BeNi, thin (110)-oriented layer, thickness ≈ 11 Å, Ga substituted for the outermost Be / DFT-PBEsol / mean NN distance: 2.236 Å / separation of the outermost nuclei along the surface normal: 10.28 Å / minimum distance d_min from a substitution site to any atom in the rest of the slab: 2.325 Å
ilmenite-type MgSnO3 (space group R-3), (0001) surface, 9.4 Å film / DFT-PBEsol / mean NN distance: 1.993 Å / extent of the slab's atomic coordinates along the surface normal: 7.562 Å / closest atom–atom distance: 1.900 Å